[r2SCAN+rVV10] PtTi2O6 (P-31m): shear modulus = 37 GPa, Young's modulus = 94 GPa
[r2SCAN] NiF3 (nickel trifluoride) (R-3): shear modulus = 49 GPa, Young's modulus = 116 GPa
[r2SCAN+rVV10] Sb2C6AsF9 (Pm): shear modulus = 31 GPa, Young's modulus = 76 GPa
[r2SCAN] LaCoSiH (P4/nmm): shear modulus = 62 GPa, Young's modulus = 153 GPa
[r2SCAN] Eu3InO (Pm-3m): shear modulus = 30 GPa, Young's modulus = 75 GPa
[r2SCAN+rVV10] HgSi2O4 (P6/mmm): shear modulus = 28 GPa, Young's modulus = 70 GPa
[r2SCAN] Sc2SnH2 (I4/mmm): shear modulus = 48 GPa, Young's modulus = 122 GPa
[r2SCAN] NiBeP (Pnma): shear modulus = 64 GPa, Young's modulus = 169 GPa
[r2SCAN+rVV10] RbBiCo2O6 (C2/m): shear modulus = 31 GPa, Young's modulus = 80 GPa
[r2SCAN] ScWIr2B2 (P-62m): shear modulus = 160.9 GPa, Young's modulus = 406 GPa
[r2SCAN] LiPd5Zn4 (P4/mmm): shear modulus = 49 GPa, Young's modulus = 130 GPa
[r2SCAN] SrSnF6 (R-3): shear modulus = 7 GPa, Young's modulus = 12 GPa
[r2SCAN] KHTeO4 (C2/c): shear modulus = 27 GPa, Young's modulus = 70 GPa
[r2SCAN+rVV10] BaMo3Te3 (P63/m): shear modulus = 33 GPa, Young's modulus = 83 GPa
[r2SCAN] YHg2 (P6/mmm): shear modulus = 34 GPa, Young's modulus = 89 GPa
[r2SCAN+rVV10] RbNaSe3 (Cmc21), no spin: shear modulus = 10 GPa, Young's modulus = 26 GPa
[r2SCAN+rVV10] ilmenite-type lithium niobate: shear modulus = 44 GPa, Young's modulus = 114 GPa [lab value: LiNbO3 (R3c): shear modulus = 68 GPa, Young's modulus = 170 GPa]
[PBE] TiTa2V6 (P-3m1): shear modulus = 25 GPa, Young's modulus = 71 GPa
[r2SCAN] Sc2MgAu4Ga2 (Amm2): shear modulus = 32 GPa, Young's modulus = 86 GPa
[r2SCAN] Sc2ThS4 (C2/m): shear modulus = 43 GPa, Young's modulus = 108 GPa
[PBE] LiInO2 (lithium indium oxide) (I41/amd): shear modulus = 50 GPa, Young's modulus = 126 GPa
[r2SCAN] ScReSi (P-62m): shear modulus = 100 GPa, Young's modulus = 255 GPa
[PBE] PrB2 (P6/mmm): shear modulus = 86 GPa, Young's modulus = 212 GPa
[PBE] Na2(OH)I (Pnma): shear modulus = 2.8 GPa, Young's modulus = 8 GPa
[r2SCAN] Ca2PbS3 (Immm): shear modulus = 37 GPa, Young's modulus = 92 GPa
[r2SCAN] RbLuTa2O7 (R3): shear modulus = 20 GPa, Young's modulus = 45 GPa
[r2SCAN] Heusler Ru2TaAl (Fm-3m): shear modulus = 150 GPa, Young's modulus = 378 GPa
[PBE] NdRu2B2 (Fddd): shear modulus = 56 GPa, Young's modulus = 152 GPa
[r2SCAN] Pr2AlCrO6 (R-3): shear modulus = 103 GPa, Young's modulus = 263 GPa
[r2SCAN] FeSi-type cobalt monosilicide: shear modulus = 133 GPa, Young's modulus = 337 GPa
[r2SCAN+rVV10] Fr3AuPb4 (P-4m2): shear modulus = 8.5 GPa, Young's modulus = 21.5 GPa
[r2SCAN] hexagonal tungsten(VI) oxide (P6/mmm): shear modulus = 123 GPa, Young's modulus = 304 GPa